PBE0-D3(BJ) on r2SCAN+rVV10 geometries gives the reaction Si-N + HF → Si-F + H-N of one molecule with one Si-N bond in amorphous SiN:H network in which H makes up 20% of the atoms (Si<sub>44</sub>N<sub>62</sub>H<sub>26</sub> cell) (at one 1.76 Å bond picked as typical, with the attacked Si bonded to 4 N, and the leaving N to 1 H and 2 Si at angles of 103° and 121° to the bond) (remark: the glass is a bond-switching model; the attacked bond doesn't fully break) a theoretical band gap E<sub>g</sub> at Γ for the transition structure of 6.07 eV and a theoretical cell bandgap at the Γ point after the reaction of 5.92 eV.